DFT results

| Formula | Method | Interfacial energy per unit area (γ$_{int}$) [J/m²] |
|---|---|---|
| indium/germanium(110) Schottky contact | r2SCAN | 0.405 |
| indium/zinc telluride (001) Schottky contact | r2SCAN | 0.126 |
| osmium/gallium phosphide (110) Schottky contact | r2SCAN | 1.56 |
| cadmium/silicon(110) Schottky contact | r2SCAN | 0.808 |
| bismuth/zinc telluride (001) Schottky contact | r2SCAN | 0.498 |
| osmium/AlGaAs$_2$(001) Schottky contact | r2SCAN | 1.95 |
| V on AlSb(110) | r2SCAN | 0.856 |
| palladium/aluminum arsenide (001) Schottky contact | r2SCAN | -1.57 |
| samarium/zinc telluride (001) Schottky contact | r2SCAN | -2.66 |
| silver/gallium arsenide (100) Schottky contact | r2SCAN | 0.986 |
| ZrSi2 on BP(001) | r2SCAN | 0.788 |
| Ir on InAlP2(001) | r2SCAN | 0.629 |
| barium/cadmium selenide (0001) Schottky contact | r2SCAN | -3.88 |
| erbium arsenide/Ga$_2$AsP(001) Schottky contact | r2SCAN | 1.03 |
| Ba on InAs(001) | r2SCAN | -3.28 |
| lanthanum monosilicide/silicon(100) Schottky contact | r2SCAN | 0.630 |
| Er$_3$Si$_5$/InAlP$_2$(001) Schottky contact | r2SCAN | -0.165 |
| platinum monogermanide/cadmium sulfide (0001) Schottky contact | r2SCAN | 0.892 |
| tungsten disilicide/gallium antimonide (100) Schottky contact | r2SCAN | 2.14 |
| beryllium/indium arsenide (100) Schottky contact | r2SCAN | 1.49 |
| pentatitanium trisilicide/In$_2$AsP(001) Schottky contact | r2SCAN | 0.0365 |
| scandium monosilicide/aluminum antimonide (001) Schottky contact | r2SCAN | 0.206 |
| lanthanum disilicide/InAlP$_2$(001) Schottky contact | r2SCAN | -0.137 |
| C49-TiSi2 on Si(110) | r2SCAN | 1.40 |